Calculated properties

When the $\mathrm{In_{Au}}$ defect in Au$_2$Nb (space group P6/mmm, No. 191) (substituted fraction x = 1/18) is calculated with AM05, the N(E) within ~0.4 eV of E$_F$ is 0.578 states/eV per atom.